Calculations on ordered W0.5Mo0.5SSe [Cm] (+0.75% equibiaxial strain in (100)) with GFN1-xTB (tight binding) (remark: doubtful: it relaxed to a cell whose proportions differ from the given one's by over 8%) yield a me* of 0.99 m0.
Calculations on Ba4Cr2O7 [Cmce] with DFT-r2SCAN yield a magnetic moment of 0.00 μ_B/atom.
Calculations on GdOBr [P4/nmm] with DFT-PBEsol yield a crystal density of 6.868 g cm⁻³, a mean nearest-neighbour (NN) spacing of 2.553 Å, a unit cell dimension a of 3.854 Å, a unit cell dimension c of 8.243 Å and a mean bond length between the Gd site and its 4 nearest neighbours of 2.251 Å. Measurements on it find a = 3.895, c = 8.116 Å.
Calculations on Ba2SrTi3O9 [Cmm2] (-3.6% biaxial strain in the (010) plane, other dimensions held) with rigid-ion Morse (force field) (remark: doubtful) yield an energy relative to the unstrained structure of 45.39 meV atom⁻¹ and an average in-plane stress (tensile positive) of -17.57 GPa.
With rev-vdW-DF2, we obtain for Sn2AsBr [Amm2] (+1.5% strain applied along the [100] axis) a V/N of 27.9 Å³ per atom.
Calculations on Ru2Co2NiSi10 [R3m] with DFT-PBEsol yield a DOS near EF (about ±0.4 eV) of 0.343 states/eV per atom.
Calculations on PtPdSi2 [P2_1/m] (-1% equibiaxial strain in (001)) with MACE-MPA-0 (machine-learned potential) yield an energy relative to the unstrained structure of 2.172 meV atom⁻¹ and an average in-plane stress (tensile positive) of -2.357 GPa.
With DFT-PBEsol, we obtain for Ti3W2Al11 [P4mm] (-1.6% strain applied along the [110] axis) a unit cell dimension a of 3.812 Å, a unit cell dimension c of 16.55 Å, a crystal density of 5.581 g cm⁻³, a mean nearest-neighbour (NN) spacing of 2.674 Å, a shortest Al nearest-neighbour distance of 2.673 Å and a longest Al bond length in the first coordination shell of 2.873 Å.